Simulation summary

When the complex formed by O substituting for C and O substituting for C in 4H-carborundum (minimum-energy configuration at every charge state) is calculated with DFT-r2SCAN (remark: not checked against measurements), the lowest principal value of the elastic dipole (positive if it expands the crystal) (charge -1, Fermi level at the valence band top) is -1.3 eV, the middle principal value of the elastic dipole (positive if it expands the crystal) (charge -1, Fermi level at the valence band top) is 2.0 eV and the highest principal value of the elastic dipole (positive if it expands the crystal) (charge -1, Fermi level at the valence band top) is 12.4 eV.
We ran DFT-HSE06 on an Au interstitial in monoclinic hafnium(IV) oxide [P21/c, monoclinic] (minimum-energy configuration at every charge state) (remark: not checked against measurements) and found that its lowest principal value of the elastic dipole (positive if it expands the crystal) (charge +1, Fermi level at the valence band top) is 10.9 eV, its middle principal value of the elastic dipole (positive if it expands the crystal) (charge +1, Fermi level at the valence band top) is 15.0 eV and its highest principal value of the elastic dipole (positive if it expands the crystal) (charge +1, Fermi level at the valence band top) is 22.7 eV.
We ran DD-r2SCAN on Y substituting for Sn in rutile tin(IV) oxide [P42/mnm, tetragonal] (minimum-energy configuration at every charge state) (remark: the supercell may bias an open shell's anisotropy; not checked against measurements) and found that its lowest principal value of the elastic dipole (positive if it expands the crystal) (charge 0) is 13.1 eV, its middle principal value of the elastic dipole (positive if it expands the crystal) (charge 0) is 16.0 eV and its highest principal value of the elastic dipole (positive if it expands the crystal) (charge 0) is 18.9 eV.
We ran DFT-r2SCAN on interstitial W in wurtzite GaN [P63mc] (in its lowest form at each charge) (remark: not checked against measurements) and found that its lowest principal value of the elastic dipole (positive if it expands the crystal) (charge +3, Fermi level at the valence band top) is 18.3 eV, its middle principal value of the elastic dipole (positive if it expands the crystal) (charge +3, Fermi level at the valence band top) is 31.6 eV and its highest principal value of the elastic dipole (positive if it expands the crystal) (charge +3, Fermi level at the valence band top) is 31.7 eV.
When Cl on a lattice site in carbon [Fd-3m, cubic] (minimum-energy configuration at every charge state) is calculated with DFT-HSE06 (remark: the spin is unsure), the lowest principal value of the elastic dipole (positive if it expands the crystal) (charge 0) is 29.1 eV, the middle principal value of the elastic dipole (positive if it expands the crystal) (charge 0) is 30.3 eV and the highest principal value of the elastic dipole (positive if it expands the crystal) (charge 0) is 43.9 eV.
When the complex formed by a vacant Si site and F substituting for O in alpha-quartz silicon(IV) oxide (minimum-energy configuration at every charge state) is calculated with DD-r2SCAN (remark: depends on the cell's size; not checked against measurements), the lowest principal value of the elastic dipole (positive if it expands the crystal) (charge -1, Fermi level at the valence band top) is -15.8 eV, the middle principal value of the elastic dipole (positive if it expands the crystal) (charge -1, Fermi level at the valence band top) is 4.8 eV and the highest principal value of the elastic dipole (positive if it expands the crystal) (charge -1, Fermi level at the valence band top) is 7.5 eV.
We ran DD-r2SCAN on interstitial O next to interstitial O in monoclinic ZrO2 [P21/c] (in its lowest form at each charge) (remark: the supercell may bias an open shell's anisotropy; not checked against measurements) and found that its lowest principal value of the elastic dipole (positive if it expands the crystal) (charge +1, Fermi level at the valence band top) is 6.0 eV, its middle principal value of the elastic dipole (positive if it expands the crystal) (charge +1, Fermi level at the valence band top) is 13.7 eV and its highest principal value of the elastic dipole (positive if it expands the crystal) (charge +1, Fermi level at the valence band top) is 15.6 eV.
When a H interstitial in rhombohedral lanthanum aluminium oxide [R-3c, rhombohedral] (in the lowest-energy configuration along its migration path) is calculated with DFT-PBEsol (remark: rough, as the host's stress is far from linear; a rival form or path lies close; not checked against measurements), the lowest principal value of the elastic dipole (positive if it expands the crystal) (charge -1, Fermi level at the valence band top) is -4.7 eV, the middle principal value of the elastic dipole (positive if it expands the crystal) (charge -1, Fermi level at the valence band top) is 11.8 eV and the highest principal value of the elastic dipole (positive if it expands the crystal) (charge -1, Fermi level at the valence band top) is 14.3 eV.
We ran DFT-r2SCAN on an O interstitial in magnesium monoxide (minimum-energy configuration at every charge state) (remark: not checked against measurements) and found that its lowest principal value of the elastic dipole (positive if it expands the crystal) (charge 0) is 11.0 eV, its middle principal value of the elastic dipole (positive if it expands the crystal) (charge 0) is 11.0 eV and its highest principal value of the elastic dipole (positive if it expands the crystal) (charge 0) is 21.5 eV.
When the complex formed by a vacant N site and P substituting for N in c-boron nitride (in the lowest-energy configuration along its migration path) is calculated with DFT-HSE06 (remark: not checked against measurements), the lowest principal value of the elastic dipole (positive if it expands the crystal) (charge +1, Fermi level at the valence band top) is 10.0 eV, the middle principal value of the elastic dipole (positive if it expands the crystal) (charge +1, Fermi level at the valence band top) is 28.3 eV and the highest principal value of the elastic dipole (positive if it expands the crystal) (charge +1, Fermi level at the valence band top) is 30.2 eV.
When the complex formed by a vacant N site and O substituting for N in aluminium nitride (in the lowest-energy configuration along its migration path) is calculated with DD-r2SCAN (remark: the pair may not be bound; a rival form or path lies close; not checked against measurements), the lowest principal value of the elastic dipole (positive if it expands the crystal) (charge +2, Fermi level at the valence band top) is -8.0 eV, the middle principal value of the elastic dipole (positive if it expands the crystal) (charge +2, Fermi level at the valence band top) is -7.7 eV and the highest principal value of the elastic dipole (positive if it expands the crystal) (charge +2, Fermi level at the valence band top) is 9.4 eV.
When a Zr interstitial in beta-trisilicon tetranitride (in the lowest-energy configuration along its migration path) is calculated with DFT-r2SCAN (remark: the supercell may bias an open shell's anisotropy; not checked against measurements), the lowest principal value of the elastic dipole (positive if it expands the crystal) (charge +2, Fermi level at the valence band top) is 4.4 eV, the middle principal value of the elastic dipole (positive if it expands the crystal) (charge +2, Fermi level at the valence band top) is 10.4 eV and the highest principal value of the elastic dipole (positive if it expands the crystal) (charge +2, Fermi level at the valence band top) is 10.4 eV.